Calculated properties

formula	symmetry	case	functional	remark	result
Y2CdGe2	#127	r2SCAN-relaxed structure	r²SCAN	-	ballistic conductance per unit area across the (001) plane 0.291 ×10¹⁵ S/m²; ballistic conductance per unit area across the (100) plane 0.201 ×10¹⁵ S/m²; ballistic conductance per unit area across the (110) plane 0.200 ×10¹⁵ S/m²; ballistic conductance per unit area across the (101) plane 0.285 ×10¹⁵ S/m²; ballistic conductance per unit area across the (111) plane 0.277 ×10¹⁵ S/m²
AsH3 adsorbed on hydroxylated α-Al2O3(0001) with 15.3 × 10¹⁴ bridging OH per cm²	-	non-dissociative adsorption, θ = 0.73 nm⁻²	HSE06-D3//r²SCAN+rVV10	not checked against measurements	energy of adsorption, negative when adsorption is favorable -0.40 eV
gas-phase reaction PH2(OMe) → PH + MeOH	-	-	ωB97M-V//PBE0-D3(BJ)	not checked against measurements	reaction enthalpy ΔHr at T = 298 K 229.5 kJ/mol; ΔrG (298 K, 1 bar) 184 kJ/mol; ΔrG (500 K, 1 bar) 153 kJ/mol; ΔrG (700 K, 1 bar) 123 kJ/mol
vapor-phase ligand metathesis of Nb(CH3)3Cl2 with AlH3 giving NbH(CH3)2Cl2 and AlH2(CH3)	-	-	ωB97X-D3(BJ)	-	ΔS‡(298 K, 1 bar) relative to separated reactants on the singlet surface -165.9 J/(mol K); zero-point energy of the singlet transition state relative to the separated reactants 17.8 kJ/mol
CCH2CHC* → CCHCHC* + H* on Ir(211)	-	-	r²SCAN+rVV10//rev-vdW-DF2	the same calculation in rev-vdW-DF2 missed its lab check	transition-state energy relative to the adsorbed reactant 0.94 eV
3R-MoS2	#160	point defect F_i	HSE06	a lower state may be missing; this method missed its lab check	transition level (+1/-1) above Ev 0.35 eV; transition level (+1/-1) below Ec 0.98 eV
gas-phase ion-pair formation e⁻ + AlMe(NEt2) → Al(NEt2)⁺ + CH3⁻ + e⁻	-	-	PBE0-D3(BJ)//ωB97X-D3(BJ)	not checked against measurements	thermochemical threshold at 0 K 9.28 eV
SiI adsorbed on Ru/Si-terminated CsCl-type RuSi(110)	-	-	optB88-vdW//rev-vdW-DF2	the same calculation in rev-vdW-DF2 missed its lab check	ΔEf (vs. SiH4(g), HI(g), H2(g)) -1.50 eV
breakdown of CH3C(C)CHC(C)CH3* into CH3C(C)CH* and CH3CC* on an Ru(0001) surface carrying a preadsorbed N layer of 3.9 atoms per nm²	-	A = 1.02 nm²	rev-vdW-DF2	not checked against measurements; the layer rearranges into a higher form than its reference, and a lower one may exist; the search may have missed a lower arrangement of the layer	reaction energy at infinite separation of the adsorbed species 0.80 eV
Br in place of one Mo atom 3.1 Å below the Si-terminated tetragonal MoSi2(112) surface	-	Br relaxes off the site	r²SCAN+rVV10 on rescaled rev-vdW-DF2 geometries	the same calculation in rev-vdW-DF2 missed its lab check on pure metals; metastable, as a structure with a displaced host atom lies over 1 eV lower; reference state: metastable, as a structure with a displaced host atom lies lower	solute segregation energy (zero at the corresponding site 5.0 Å deep, negative where this site is more stable) -1.30 eV
a-HfO2 (6.7 OH/nm²)	-	tetrakis(dimethylamido)hafnium adsorbed on a full inhibitor layer of CF3COOH (bound by CF3COOH + OH* → C2O2F3* + H2O; 4.2 per nm²), less one molecule per cell,, supercell area of 1.19 nm²	transition-state theory on HSE06-D3(BJ)//r²SCAN+rVV10	not checked against measurements; one patch of a glass that a learned potential made; with estimated vibrations	Arrhenius activation energy of molecular desorption at 250 °C 0.76 eV; log10 of the rate constant for non-dissociative desorption in s⁻¹ at 150 °C 10.0; log10 of the rate constant for non-dissociative desorption in s⁻¹ at 250 °C 11.7; log10 of the rate constant for non-dissociative desorption in s⁻¹ at 350 °C 12.9
Ti2AlC	#194	point defect H_i, other low-energy H site, coordination 3 Ti + 3 Al + 1 C, distance to nearest ideal Ti position 2.07 Å	PBEsol on rescaled r²SCAN geometries	not checked against measurements	relative energy E_rel with respect to the site most favoured by r2SCAN (H with 1 Al and 3 Ti neighbours, no zero-point correction) 0.10 eV
amorphous In-Zn oxide (In:Zn = 1:1)	-	In atom (neighbours O at 2.15, 2.15, 2.20, 2.21, 2.28 and 2.32 Å; nearest metal Zn at 3.11 Å; 3.64 Å from the defect) at interstitial H (charge 0; as H on metal; nearest metals Zn at 1.7 Å, In at 2.1 Å, Zn at 2.4 Å, Zn at 2.9 Å and In at 3.0 Å)	r²SCAN	a learned potential made the glass; the structure isn't a minimum in HSE06; this method's Ga and In couplings were 30 to 70% too small in two measured radicals; the isotropic part lacks core polarization; this form is never the stable one in HSE06	isotropic hyperfine constant A_iso of ¹¹⁵In -31.0 MHz; smallest-magnitude eigenvalue of the In-115 hyperfine matrix -30.5 MHz; ¹¹⁵In A-tensor principal value (middle by absolute value) -31.0 MHz; principal value of A(¹¹⁵In) with the largest magnitude -31.5 MHz
AlN (wurtzite, compensated vacancies, cation sites 4.17% vacant, N sites 4.17% vacant)	-	stress-free Al46N46 supercell, lowest-barrier unconstrained polarization reversal pathway found in 48 f.u.	r²SCAN+rVV10	-	volume per cation at the transition state 21.40 Å3; transition-state c/a ratio 1.617; computed bandgap (at the transition state) 2.6 eV
an isolated pair of neutral F and La atoms	-	lowest electronic state found, spin-unrestricted	scalar-relativistic CCSD(T)	unlike r2SCAN's	number of unpaired electrons (nα − nβ) at r = 0.7 Å 0.00; number of unpaired electrons (nα − nβ) at r = 1 Å 0.00; number of unpaired electrons (nα − nβ) at r = 1.1 Å 0.00
fcc Cu Σ9 (221)[1-10] symmetric tilt GB	-	-	r²SCAN	-	distance from the center of the largest interstitial hole to the nearest nucleus 1.96 Å